DFT results

Task: estimate the RPBE//r2SCAN+rVV10 result for the etch step Cl2(g) → Cl (near the surface, with no covalent bond to it) + Cl (on the site's own Si), with the surface's Si-Cl parted, which frees Cl, where Cl isn't free, but shares its unpaired electron with Cl, 2.6 Å away (the first reaction of Cl2 near the Si-N back bond (to *N) of (*N)2(*NH)SiCl) on (0001) face of beta-Si₃N₄ bearing 6.0 chlorine atoms and 6.0 NH per square nanometer (simulation cell with a 1.50 nm² cross-section parallel to the surface) (remark: not checked against measurements).
Answer: adsorption energy before reaction (negative if bound) 0.14 eV and reaction energy (from the separated reactants to the product) 2.70 eV

Task: estimate the rev-vdW-DF2 result for the band of the antisymmetric Sn-O stretch of O bonded to Hf and three Sn (the higher in wavenumber of 2 such; one mode per cell) at the reacting site after the step HfCl4 → HfCl3* + Cl* on bare rutile SnO2(110) (1.3 nm² cell) (remark: not checked against measurements; the product may have lower forms; less sure, as it couples to atoms that were held).
Answer: infrared intensity (per cell, field normal to the surface) 22 km/mol

Q: What does harmonic transition-state theory on rev-vdW-DF2 give for the reaction Ir(C2H4)2(acac)* + H* → Ir(C2H4)2* + Hacac* on Ir(211) (Hacac: acetylacetone (enol), acac: acetylacetonate) (remark: this method missed its lab check on barriers; DFT didn't follow the whole path)?
A: The log10 of the forward rate constant in s⁻¹ (200 °C, per site at unit coverages) is 4.3, the log10 of the forward rate constant in s⁻¹ (300 °C, per site at unit coverages) is 5.9, the log10 of the forward rate constant in s⁻¹ (400 °C, per site at unit coverages) is 7.0 and the log10 of the backward rate constant in s⁻¹ (300 °C, per site at unit coverages) is -8.7.

Q: What does r2SCAN+rVV10 give for the reaction Te-O + HF → Te-F + H-O of one molecule with one Te-O bond in amorphous TeO2 (at one 1.84 Å bond picked for a low transition state and for a low product, with the attacked Te bonded to 3 O, and the leaving O to 1 Te) (remark: this method missed its lab check on reaction energies; a learned potential made the glass; the molecule splits at another bond first; the attacked bond doesn't fully break)?
A: The reaction energy (from the free gas and the empty glass, negative if favourable) is -1.18 eV.

Task: estimate the r2SCAN+rVV10 result for a 4-atom In cluster on TiN(111) terminated by a complete F layer at the positions of the next N layer (adsorption only, no surface reaction) (remark: this method missed its lab check; an idealized termination).
Answer: energy of the heaped or upright form less the flat-lying form 0.51 eV

Q: What does r2SCAN on HSE06 geometries give for In on Hf's site next to interstitial Cu in monoclinic HfO2 in P21/c (charge -1, spin 1/2, about C1 symmetry, nucleus: Hf with 7 O at 2.04 to 2.28 Å, 4.36 Å from the atom with the most spin) (remark: hardly checked against measurements for such a metal; this charge is never the stable one; the orbital term is left out, and may be large; the isotropic part lacks core polarization)?
A: The isotropic ¹⁷⁷Hf hyperfine coupling a is 38.7 MHz and the axial ¹⁷⁷Hf hyperfine coupling b (A∥ = a + 2b) is 1.05 MHz.

Q: What does r2SCAN ΔSCF give for an O atom (neighbours In at 2.11 Å (which has 5 O), In at 2.20 Å (5 O), In at 2.21 Å (5 O), In at 2.30 Å (4 O); 2.7 Å from the defect) at an O vacancy (charge 0; the missing O was bonded to 4 In; nearest metals In at 1.5 Å, In at 1.9 Å, In at 2.4 Å, In at 2.6 Å and In at 3.7 Å) in amorphous phase of In-Ga-Zn-O with 10:1:1 cation stoichiometry (remark: not checked against measurements; a learned potential made the glass; includes a lasting rearrangement of the glass)?
A: The core-level O 1s binding-energy shift (relative to its element's mean in the defect-free film) is 0.04 eV.

Q: What does r²SCAN give for H_i defect in amorphous In-Sn-Zn oxide, cation ratio In:Sn:Zn = 4:1:1 (Δμ = 0 relative to ½H₂, EF = CBM, sample 4 with 150 atoms) (remark: a learned potential made the glass; not checked against measurements)?
A: The formation energy at the most stable site (charge +1) is -1.56 eV and the formation energy at the most stable site (charge -1, counting only the hydride at -1) is 1.44 eV.